H2O2 adsorbed on bare Al(111), coverage 0.91 per nm², reacted: split into OH2 (on Al) and O (on Al), 1 O-O and 1 O-H bonds opened and 1 O-H bond formed by r2SCAN+rVV10 (remark: some Bader basins are ill defined) => net Bader charge on the adsorbate's original atoms -1.89 e